Computed values

| crystal | space group | theory | remark | result | experiment |
|---|---|---|---|---|---|
| K$_{2}$SnAs$_{2}$S$_{6}$ | P$\bar{3}$ | r2SCAN and r2SCAN+rVV10 | - | electronic permittivity 5.63; ionic permittivity 4.68; refractive index 2.37; birefringence 0.627; reflectance below the gap 0.166; electronic polarisability 40.2 Å³ per formula unit | - |
| KF·4H$_{2}$O | P2$_{1}$/c | HSE06 | - | electronic permittivity 1.85; refractive index 1.36; birefringence 0.001; reflectance below the gap 0.023; electronic polarisability 7.57 Å³ per formula unit | - |
| CoSeO3·2H2O | P21/c | HSE06 | - | electronic permittivity 2.93; refractive index 1.71; birefringence 0.089; reflectance below the gap 0.069; electronic polarisability 10.0 Å³ per formula unit | refractive index = 1.728 (cobaltomenite, at 589 nm, single value for biaxial crystal) |
| Ag$_{2}$ZnSiO$_{4}$ | Pc | HSE06 | - | electronic permittivity 3.60; refractive index 1.90; birefringence 0.014; reflectance below the gap 0.096; electronic polarisability 11.5 Å³ per formula unit | - |
| La$_{13}$Gd$_{3}$O$_{24}$ | C2 | r2SCAN and HSE06 | - | electronic permittivity 3.74; ionic permittivity 13.0; refractive index 1.93; birefringence 0.003; reflectance below the gap 0.101; electronic polarisability 81.4 Å³ per formula unit | - |
| Sr$_{4}$Zn$_{3}$F$_{14}$ | P$\bar{6}$2m | HSE06 | - | electronic permittivity 2.25; refractive index 1.50; birefringence 0.003; reflectance below the gap 0.040; electronic polarisability 19.8 Å³ per formula unit | - |
| Y4GeO8 | Pnma | HSE06 | - | electronic permittivity 3.58; refractive index 1.89; birefringence 0.058; reflectance below the gap 0.095; electronic polarisability 19.4 Å³ per formula unit | Y4GeO8 (phase not stated): refractive index = 1.887 |
| Li2Nb4O11 | C2/m | r2SCAN and r2SCAN+rVV10 | has imaginary modes | electronic permittivity 3.83; refractive index 1.96; birefringence 0.253; reflectance below the gap 0.105; electronic polarisability 26.8 Å³ per formula unit; highest polar longitudinal frequency 967 cm-1 | - |